At the Boltzmann equation in r²SCAN level, Fe2B3 (#63) (temperature: 300) shows a mean relative phonon linewidth at 300 K (BTE, r2SCAN) of 1.10 % and a r2SCAN BTE coherent share of κ_lat at 300 K of 1.00 %.

At the Boltzmann equation in r²SCAN level, Fe4W4Si3As (#215) (temperature: 300) shows a mean relative phonon linewidth at 300 K (BTE, r2SCAN) of 0.40 % and a r2SCAN BTE coherent share of κ_lat at 300 K of 1.00 %.